Simulation summary

According to HSEsol, NbAl (Cmcm) has a computed bandgap energy of 0.0 eV.

According to r2SCAN, SbB3P2As2 (P3m1) (lattice fixed to that of AlB3P2As2) (remark: without LO-TO splitting) has an ω_max(Γ) of 817 1/cm.